Simulation summary

Cd$_2$Sn$_3$O$_8$ (cadmium tin oxide) (C2/m, No. 12), at a pressure of 4.5 GPa by r2SCAN0 => computed VBM–CBM gap 4.38 eV
Pb$_2$SO (Pmc2$_1$, No. 26) by rVV10 => average bond length from S to its 4 closest atoms 2.883 Å
SbTe$_2$Se$_3$ (Pm, No. 6) by r2SCAN+SOC => density of states N(E) averaged over approximately E$_F$ ± 0.4 eV 0.415 states/eV per atom
TaNbSi2C4 (P3m1), -3% biaxial strain in the (10-10) plane by TM => atomic volume 11.6 Å³/atom
VClBr$_3$ (Pmn2$_1$, No. 31), at a pressure of 3 GPa by rVV10 => atomic volume 26.8 Å³/atom
Au2AgAl (C2/m), on the lattice of Au2AgZn by GGA-PBEsol => mean distance to the closest neighbouring atom 2.672 Å, average distance from the Al site to its 12 nearest neighbors 2.850 Å
Ca2TlInBr5Cl (P1) by r2SCAN+SOC => conduction-band effective mass 1.25 m_e
intermetallic Ti$_2$PdCu (P4/mmm, No. 123), cell parameters taken from Sc$_2$PdCu by HSE (remark: doubtful) => lowest Γ-point phonon frequency excluding acoustic modes (imaginary reported as negative) 31.09 cm⁻¹